{"compound": "Ac2Pa2O7", "space_group": "Fd-3m", "method": "DFT-HSE06", "calculated Eg [eV]": 1.04}
{"compound": "RbAgTcCl6", "space_group": "P-31c, no. 163", "method": "DFT-HSE06", "calculated Eg [eV]": 2.63}
{"compound": "ZrVPd6", "space_group": "P4/mmm, no. 123", "method": "DFT-r2SCAN", "calculated Eg [eV]": 0.00}
{"compound": "CaNi2F6", "space_group": "P-31m, no. 162", "method": "DFT-HSE06", "calculated Eg [eV]": 6.37}
{"compound": "SbOBr", "space_group": "C2/m, no. 12", "method": "r²SCAN+rVV10", "calculated Eg [eV]": 2.48}
{"compound": "C7H7BN2O", "space_group": "P21/c", "method": "r²SCAN+rVV10", "calculated Eg [eV]": 3.03}
{"compound": "Ag2Te2Se3", "space_group": "P-1", "method": "DFT-HSE06", "calculated Eg [eV]": 0.00}
{"compound": "HgTcF6", "space_group": "C2/m, no. 12", "method": "DFT-HSE06", "calculated Eg [eV]": 3.35}
{"compound": "K4ZrO4", "space_group": "P-1, no. 2", "method": "DFT-HSE06", "calculated Eg [eV]": 4.42}
{"compound": "Cs3Tl2MgBr9", "space_group": "P-3m1, no. 164", "method": "r²SCAN+rVV10", "calculated Eg [eV]": 0.00}
{"compound": "CaSc2Se4", "space_group": "Fd-3m, no. 227", "method": "DFT-HSE06", "calculated Eg [eV]": 2.61}
{"compound": "Y4SnSeS2", "space_group": "P2/m", "method": "DFT-HSE06", "calculated Eg [eV]": 0.00}
{"compound": "NaSr2SbBr8", "space_group": "P2/m", "method": "r²SCAN+rVV10", "calculated Eg [eV]": 2.85}
{"compound": "BaSrYNbO6", "space_group": "P-1, no. 2", "method": "DFT-HSE06", "calculated Eg [eV]": 4.72}
{"compound": "BaPd2SbP", "space_group": "I4/mmm, no. 139", "method": "DFT-HSE06", "calculated Eg [eV]": 0.00}
{"compound": "Cu2MnGaTe4", "space_group": "I-42m, no. 121", "method": "DFT-HSE06", "calculated Eg [eV]": 0.00}
{"compound": "Co2RhCl8", "space_group": "C2/m, no. 12", "method": "DFT-HSE06", "calculated Eg [eV]": 0.56}
{"compound": "PdSnSe3", "space_group": "C2/m, no. 12", "method": "DFT-HSE06", "calculated Eg [eV]": 1.43}
{"compound": "Sc3CoAl", "space_group": "C2/m, no. 12", "method": "DFT-r2SCAN", "calculated Eg [eV]": 0.00}
{"compound": "β-ZrI2", "method": "DFT-HSE06", "calculated Eg [eV]": 0.67, "experiment": "band gap = 0.1 eV (β (WTe2 type), approximate, electrical)"}
{"compound": "C20H30Se", "space_group": "C2, no. 5", "method": "DFT-HSE06", "calculated Eg [eV]": 4.77}
{"compound": "Sr2PaVS6", "space_group": "P21/c, no. 14", "method": "DFT-HSE06", "calculated Eg [eV]": 1.81}
{"compound": "Sb2O3", "space_group": "C2/m, no. 12", "method": "DFT-HSE06", "calculated Eg [eV]": 2.57, "experiment": "Sb2O3 (phase not stated): band gap = 4.2 eV"}
{"compound": "(CNS3Br)(AsF6)", "space_group": "P-1, no. 2", "method": "DFT-HSE06", "calculated Eg [eV]": 1.44}